La-doped wurtzite AlN with La on 8.33% of cation sites, confined to alternate (0001) planes, Al44La4N48 cell at its equilibrium lattice parameters; LDA (remark: the same calculation in r2SCAN+rVV10 missed its lab check); ε∞,⊥: 5.04; ε∞,∥: 5.12